DFT results

Q: What does r2SCAN+rVV10 give for monoclinic KAg2PSe3S [Cm, #8]?
A: The avg. Bader charge (K) is 0.82 e, the avg. Bader charge (Ag) is 0.37 e, the avg. Bader charge (P) is 0.80 e, the avg. Bader charge (Se) is -0.52 e and the avg. Bader charge (S) is -0.79 e.